Calculated properties

Formula & Functional & Remark & Result \\
\hline
gas-phase reaction As(SiH3)Cl2 → AsCl2 + SiH3 & a collision-limit estimate on CCSD(T)//PBE0-D3(BJ) & not checked against measurements & log₁₀ of the upper-bound high-pressure-limit rate coefficient in s⁻¹ at 200 °C -8.0; log₁₀ of the upper-bound high-pressure-limit rate coefficient in s⁻¹ at 300 °C -3.5; log₁₀ of the upper-bound high-pressure-limit rate coefficient in s⁻¹ at 400 °C -0.3 \\
the gas-phase dissociative ionization e⁻ + VOF → VO + F⁺ + 2 e⁻ & PBE0-D3(BJ)//ωB97X-D3(BJ) & not checked against measurements & thermodynamic threshold energy at 0 K 22.90 eV \\